Simulation summary

Pb(OH)3 (No. 1)
functional: r2SCAN
density: 5.95 g/cm3
energy relative to the most stable decomposition products: 9 meV per atom
energy of cohesion: 3.68 eV per atom

PbS (No. 11)
functional: r2SCAN
density: 3.45 g/cm3
energy relative to the most stable decomposition products: 130 meV per atom
energy of cohesion: 3.42 eV per atom
measured: PbS (Fm-3m): cohesive energy 570 kJ/mol (heats of formation); PbS (galena, Fm-3m): density 7.58 g/cm³ (specific gravity)

Ba2ErRuO6 (No. 225)
functional: r2SCAN
density: 7.39 g/cm3
energy relative to the most stable decomposition products: -76 meV per atom

Zr3Pt2Ga (Fd-3m)
functional: r2SCAN
density: 10.78 g/cm3
energy relative to the most stable decomposition products: 170 meV per atom
energy of cohesion: 6.09 eV per atom
D(E_F): 0.79 per eV per atom

GdSiTe3 (C2/m)
functional: r2SCAN+rVV10
density: 5.52 g/cm3
energy of cohesion: 4.19 eV per atom

RuO(PO4) (P4/n)
functional: r2SCAN
density: 4.75 g/cm3
energy of cohesion: 5.05 eV per atom

gamma-LiFeO2 (No. 141)
functional: r2SCAN+U
density: 4.40 g/cm3
measured: LiFeO2 (cubic, Fm-3m): density 4.368 g/cm³ (single crystal)

TiNi2ZnSb2 (No. 122)
functional: PBE
density: 7.46 g/cm3
energy of cohesion: 3.97 eV per atom
D(E_F): 0.02 per eV per atom